Calculated properties

InAlP2 (P-4m2) with Te on 6.25% of the P sites (1.4×10²¹ cm⁻³), ordered alloy, periodic array of neutral dopants, at the undoped r2SCAN lattice, no spin-orbit coupling
functional: HSE06 on r²SCAN geometries
remark: this method missed its lab check; the sampled k-points may miss some valleys
E_F − E_V: 2.582 eV
electron conductivity effective mass: 0.408 m₀
bare free-carrier plasmon energy: 2.14 eV

α-Ga2O3 (R-3c) with F on 4.17% of the O sites (2.6×10²¹ cm⁻³), periodic array of neutral dopants, at the undoped r2SCAN lattice, no spin-orbit coupling
functional: HSE06 on r²SCAN geometries
remark: this method missed its lab check
E_F − E_V: 6.192 eV
electron conductivity effective mass: 0.492 m₀
bare free-carrier plasmon energy: 2.69 eV

S-doped AlP (F-43m, 3.8×10²⁰ cm⁻³, 1.56% of P sites substituted), without spin-orbit coupling, periodic arrangement of neutral dopant atoms, undoped bulk r2SCAN cell dimensions
functional: TASK on r²SCAN geometries
remark: the same calculation in HSE06 missed its lab check
E_F − E_V: 2.706 eV
electron conductivity effective mass: 0.371 m₀
bare free-carrier plasmon energy: 1.19 eV